{"compound": "Ge/In0.3125Al0.6875As0.25P0.75 on GaAs(110)", "method": "HSE06+SOC", "remark": "this method failed a lab check: barrier for electrons", "electron barrier from Ge into In0.3125Al0.6875As0.25P0.75 [eV]": 0.0675}
{"compound": "Fm-3m TiC (100)/Fd-3m Si (100) stack", "method": "r2SCAN+rVV10 with HSE06 band edges", "remark": "this method failed a lab check: a barrier's change between two metals on one substrate", "n-SBH [eV]": 0.426, "p-SBH [eV]": 0.690}
{"compound": "I41/amd Mo2N(001) on F-43m ScNiSb(100)", "method": "r2SCAN+rVV10", "remark": "this method failed a lab check: work of separation", "work of separation W_sep [J/m^2]": 2.66}
{"compound": "Pnma PtSi (100)/P63mc AlN (10-10) stack", "method": "r2SCAN+rVV10 with HSE06 band edges", "remark": "this method failed a lab check: a barrier's change between two metals on one substrate", "n-SBH [eV]": 3.03, "p-SBH [eV]": 2.61}